Computed values

Task: estimate the rev-vdW-DF2//r2SCAN+rVV10 result for the reaction O-H* + AlMe2(OiPr) → O-AlMe(OiPr)* + CH4 (first ligand exchange) on m-HfO₂(-111) carrying 2.3 terminal OH/nm², 2.3 bridging OH/nm² and 2.3 H₂O/nm² (1.31 nm² cell) (remark: not checked against measurements; other bonds change too).
Answer: adsorption energy prior to reaction, negative for binding -2.06 eV

Task: estimate the HSE06 result for C on N's site next to interstitial H in BN (F-43m) (charge -1, spin 1/2, about Cs symmetry, nucleus: N with 4 B at 1.55 to 1.56 Å, 3.61 Å from the atom with the most spin, mean of 2 alike) (remark: this charge is never the stable one).
Answer: ¹⁴N A-tensor eigenvalue of smallest magnitude 15.5 MHz, principal component of A(¹⁴N) with the second-largest magnitude 15.5 MHz, principal ¹⁴N hyperfine coupling constant of largest magnitude 16.9 MHz and core-polarization contribution to the ¹⁴N isotropic hyperfine coupling constant -0.09 MHz